| Compound | Space group | Functional | Mean density of states in a window of roughly ±0.4 eV centred on EF [states/eV per atom] |
|---|---|---|---|
| NbNi5 | F-43m | optB88-vdW | 0.941 |